First-principles data

NiRhCo [P3m1] / SevenNet-0 (machine-learned potential) / VRH shear modulus G 71.34 GPa / Young's modulus (Voigt–Reuss–Hill average) 194.6 GPa / C11 370.9 GPa / C12 195.8 GPa / C13 151.5 GPa / C33 403.0 GPa
InGaAlAs3 [Fdd2] / PET-OMAD-S (machine-learned potential) / VRH shear modulus G 31.17 GPa / Young's modulus (Voigt–Reuss–Hill average) 79.74 GPa / maximum zone-centre phonon frequency ω$_{max}$ of the modelled cell 342.6 cm-1 / energy relative to the Cm ordering 2.972 meV/atom
Al$_3$P$_2$Sb [Imm2] / MACE-MPA-0 (machine-learned potential) / VRH shear modulus G 37.76 GPa / Young's modulus (Voigt–Reuss–Hill average) 97.86 GPa / Voigt-Reuss-Hill Poisson ratio ν$_{VRH}$ 0.296 / Vickers hardness H$_V$ from an empirical formula 5.702 GPa / v$_L$ (polycrystal) 6.434 km s⁻¹ / aggregate shear-wave velocity V$_S$ 3.465 km s⁻¹
BiSbSe3 [R3m] / PBE+D3(BJ) / VRH shear modulus G 25.38 GPa / Young's modulus (Voigt–Reuss–Hill average) 63.00 GPa / C11 90.03 GPa / C12 24.50 GPa / C13 25.69 GPa / C33 48.37 GPa
Mn$_2$HfTiO$_6$ [R3] / SevenNet-0 (machine-learned potential) / VRH shear modulus G 47.04 GPa / Young's modulus (Voigt–Reuss–Hill average) 127.1 GPa / C11 244.2 GPa / C12 132.4 GPa / C13 92.15 GPa / C33 184.7 GPa
Sn$_3$Ge$_2$Si [Cm] / PET-MAD-S 1.6 (machine-learned potential) / VRH shear modulus G 27.43 GPa / Young's modulus (Voigt–Reuss–Hill average) 69.85 GPa / Voigt-Reuss-Hill Poisson ratio ν$_{VRH}$ 0.273 / Vickers hardness H$_V$ from an empirical formula 4.142 GPa / v$_L$ (polycrystal) 4.120 km s⁻¹ / aggregate shear-wave velocity V$_S$ 2.301 km s⁻¹
wurtzite boron monophosphide / LDA / VRH shear modulus G 169.1 GPa / Young's modulus (Voigt–Reuss–Hill average) 384.8 GPa / C11 428.1 GPa / C12 66.89 GPa / C13 30.34 GPa [measured: BP (F-43m): shear modulus 136 GPa, Young's modulus 324 GPa]
NiPdMn2Co4O8 [C2/m] / MACE-MPA-0 (machine-learned potential) / VRH shear modulus G 39.47 GPa / Young's modulus (Voigt–Reuss–Hill average) 108.5 GPa
Cs$_2$ClBr [Fm$\bar{3}$m] / r²SCAN / VRH shear modulus G 9.30 GPa / Young's modulus (Voigt–Reuss–Hill average) 23.56 GPa / C11 33.33 GPa / C12 8.60 GPa / C44 7.67 GPa
CoPt$_2$Ni [R$\bar{3}$m] / EAM (force field) / VRH shear modulus G 62.58 GPa / Young's modulus (Voigt–Reuss–Hill average) 171.6 GPa / C11 326.6 GPa / C12 185.0 GPa / C13 162.5 GPa / C33 325.8 GPa
B2 AuLu [Pm-3m] / SevenNet-l3i5 (machine-learned potential) / VRH shear modulus G 21.20 GPa / Young's modulus (Voigt–Reuss–Hill average) 59.23 GPa / C11 115.2 GPa / C12 86.03 GPa / C44 27.26 GPa / Voigt-Reuss-Hill Poisson ratio ν$_{VRH}$ 0.397
ordered InTe0.25Se0.25S0.5 [P3m1] / PET-OMAD-S+D3(BJ) (machine-learned potential) / VRH shear modulus G 15.80 GPa / Young's modulus (Voigt–Reuss–Hill average) 41.17 GPa / C11 65.62 GPa / C12 26.31 GPa / C13 19.13 GPa / C33 55.81 GPa